First-principles data

tetragonal TaZr5Si4 (P4/m) | r²SCAN | electron-phonon resistivity at 300 K: 23.7 μΩ-cm
SrCaSF2 (P4/mmm), 2 + 2 superlattice | r2SCAN+D4 | volume: 17.8 Å3/atom
rhombohedral Zn5Ca2O7 (R3m) | r²SCAN | E_f: -1.94 eV/atom
La4CuAu2Ge (Pmm2) | optB88-vdW (remark: doubtful: it includes the strain energy of another functional's geometry) | E_f: -0.63 eV/atom
orthorhombic TaAgCs2Se4 (Fddd), under uniaxial strain of +1% in the [010] direction | r²SCAN | strain-induced change in total energy: 0.176 meV atom⁻¹ | uniaxial tensile stress (negative in compression): 0.156 GPa
Li2HgSiS2Se2 (Fmm2) | r2SCAN+SOC | calculated band gap Eg: 1.66 eV
cinnabar-type CdTe (P3_121) | HSE06 | calculated band gap Eg: 0.87 eV; vs expt.: CdTe (phase not stated): band gap 1.44 eV (298 K, one of two phases listed, phase not identified)
orthorhombic RuLaC2 (Cmcm) | PBEsol | compression modulus: 166 GPa
cubic AuBe2 (Fd-3m), constrained to the Be2Cu lattice | PBEsol | total EPC strength λ: 0.217 | electron MFP at 300 K: 27.68 nm
monoclinic Al2GaInSbAs3 (Cm) | OFR2 | DOS near EF (about ±0.4 eV): 0.415 states/eV per atom
LaSi2Sb (P4/mmm) | TM (remark: doubtful) | DOS near EF (about ±0.4 eV): 0.538 states/eV per atom
InN (F-43m), +1.2% biaxial strain in the (001) plane | r²SCAN | calculated band gap Eg: 0.00 eV; vs expt.: unstrained InN (zincblende, F-43m): band gap 0.61 eV (direct)
trigonal Al6NP2As3 (P3m1) | HSEsol | calculated band gap Eg: 0.77 eV
ZrAg2In4 (P4/mmm) | optB88-vdW | E_f: -0.11 eV/atom
orthorhombic InSbS3 (Cmc2_1) | r2SCAN+D3(BJ) | hole effective mass (harmonic mean over directions): 0.561 m₀
tetragonal BaKSb (P4/nmm) | rVV10 (remark: doubtful: the cell is unstable against strain in DFT) | elastic stiffness coefficient c11: 19.61 GPa | elastic stiffness coefficient c12: 1.11 GPa | elastic stiffness coefficient c13: 11.06 GPa | elastic stiffness coefficient c33: 26.00 GPa | elastic stiffness coefficient c44: 0.24 GPa